{"compound": "Al12V", "space_group": "Im-3, #204", "method": "DFT (PBEsol)", "compression modulus [GPa]": 89}
{"compound": "Hf5Zn", "space_group": "P4/mmm", "method": "DFT (PBEsol)", "compression modulus [GPa]": 111}
{"compound": "SnPbSSe", "space_group": "Cm, #8", "method": "PET-OMat-S (machine-learned potential)", "compression modulus [GPa]": 34}
{"compound": "NbRbI4Cl2", "space_group": "P-1, #2", "method": "DFT (PBEsol)", "compression modulus [GPa]": 10}
{"compound": "WTa2B2", "space_group": "P4/mbm, #127", "method": "PET-OMat-S (machine-learned potential)", "compression modulus [GPa]": 287}
{"compound": "H4Hg2N2BrCl", "space_group": "Pmm2, #25", "method": "HSE06+D3", "compression modulus [GPa]": 32}
{"compound": "Cu2Ni7", "space_group": "P-62m, #189", "method": "r2SCAN meta-GGA", "compression modulus [GPa]": 195}
{"compound": "Cd2Au6Mn", "space_group": "C2/m, #12", "method": "PET-OMat-S (machine-learned potential)", "remark": "not the ground state", "compression modulus [GPa]": 106}
{"compound": "GaAlAsSb", "space_group": "R3m", "method": "DFT (PBEsol)", "compression modulus [GPa]": 60}
{"compound": "TiHf2O6", "space_group": "P42/mnm, #136", "method": "MACE-MPA-0 (machine-learned potential)", "compression modulus [GPa]": 206}
{"compound": "Rh4MgSr", "space_group": "F-43m, #216", "method": "HSE12", "compression modulus [GPa]": 140}
{"compound": "Sc5Se4S", "space_group": "Immm, #71", "method": "PET-MAD-S 1.6 (machine-learned potential)", "compression modulus [GPa]": 90}
{"compound": "Sn2Rh", "space_group": "Fm-3m, #225", "method": "DFT (PBEsol)", "compression modulus [GPa]": 115}
{"compound": "phi-AgIn2", "space_group": "I4/mcm", "method": "PET-OMat-S (machine-learned potential)", "compression modulus [GPa]": 50}
{"compound": "Mn9Si2Ge", "space_group": "P-3m1, #164", "method": "DFT (PBEsol)", "compression modulus [GPa]": 232}
{"compound": "MnFe2CoNi2", "space_group": "P4mm", "method": "DFT (PBEsol)", "compression modulus [GPa]": 232}